Simulation summary

| formula | symmetry | system | functional | remark | result |
|---|---|---|---|---|---|
| SiO2 on 4H-SiC(0001) and (000-1) | - | C atom (bonded to 1 H at 1.08 Å and 3 Si at 1.89 to 2.13 Å; 3.1 Å from the defect's centre; 0.5 Å into the amorphous SiO2 from the interface at the Si face (0001) of 4H-SiC) at interstitial H (charge -1; 0.6 Å into the amorphous SiO2 from the interface at the Si face (0001) of 4H-SiC) in a stack | HSE06 ΔSCF | atoms' shifts narrowly missed their lab check; one small model of the interface; atoms move off their sites | ΔE_B(C 1s) relative to the same atom in the defect-free system -1.86 eV |
| second transition state in the aqueous cleavage of the Si-Si bond of Si(SiH3)2F-SiH3 (a cluster model of silicon) by acid hydrolysis with H3O⁺ | - | 3 further explicit waters, etchant at 1 mol/L, associative path; at this point: Si-Si breaks and 2 H transfers | B3LYP-D4/C-PCM | - | distance between the central Si and the leaving Si 3.075 Å; imaginary frequency magnitude 103 cm-1 |
| wurtzite BeO | P63mc | migration of the chromium interstitial, path: the lowest for long-range travel, charge 0 | DFT (r2SCAN) | the supercell may bias an open shell's anisotropy; not checked against measurements | ΔP_min, lowest principal value of the transition-state elastic dipole tensor less the orientational average of the ground-state one (P > 0 for expansion) -12.7 eV; middle principal value of the elastic dipole difference between the transition state and the orientational average of the ground state, positive for expansion -0.6 eV; highest principal value of the activation elastic dipole tensor (saddle point minus orientation-averaged ground state, positive for expansion) 21.0 eV |
| cubic Y2O3 | Ia-3 | interstitial O next to interstitial O, charge -1, spin 1/2, about C1 symmetry, nucleus: Y with 7 O at 2.23 to 2.37 Å, 2.26 Å from the atom with the most spin | r²SCAN on HSE06 geometries | this charge is never the stable one; the isotropic part lacks core polarization | isotropic HFCC of ⁸⁹Y 6.72 MHz; A_dip(⁸⁹Y) (A∥ = A_iso + 2A_dip) -0.52 MHz |